| formula | symmetry | system | functional | remark | largest lasting magnetic moment of any d shell in the paramagnetic regime [μ_B] | largest instantaneous d-electron local moment [μ_B] |
|---|---|---|---|---|---|---|
| intermetallic WCo8 | I4/mmm | Zn substitutional on Co (Zn_Co) (next to 10 Co and 2 W), 1 out of 24 | PBEsol+DMFT | - | 0.596 | 1.573 |
| 24R-SiC | R3m | Cu substituting for Si (site 5 of 8), 3.12% Cu | PBEsol+DMFT | - | 0.025 | 0.429 |
| cesium iron fluoride (CsFeF4) | P4/nmm | - | PBEsol+DMFT | not the ground state | 4.800 | 4.819 |
| NiPSe3 (nickel phosphorus triselenide) | C2/m | two-dimensional (2D) nanosheet, number of layers: 2 | PBEsol+DMFT | not the ground state | 1.779 | 1.853 |
| intermetallic FeCo6Al5 | C2/m | - | PBEsol+DMFT | - | 2.544 | 2.755 |
| iron copper antimonide (Fe3CuSb12) | R-3 | - | PBEsol+DMFT | - | 0.469 | 1.697 |
| 1T-vanadium diselenide | - | Zr substitutional on vanadium (Zr_V), 1 out of 9 | PBEsol+DMFT | not the ground state | 0.653 | 1.972 |
| LaCo2SiP | I4mm | neutral O interstitial (O_i), 25-atom supercell | PBEsol+DMFT | - | 0.624 | 1.481 |